Computed values

With RPBE, we obtain for O diffusion along the Mo(110)/N-terminated TiN(111) coincidence interface (periodic interface cell with 14:13 surface cells, 0.8° between the lattices, TiN strain 0.2% × -2.7%) (remark: the same calculation in r2SCAN missed its lab check; an idealized interface) an interstitial O migration energy along [-111] of 1.60 eV and an interstitial O migration energy along [1-12] of 1.60 eV.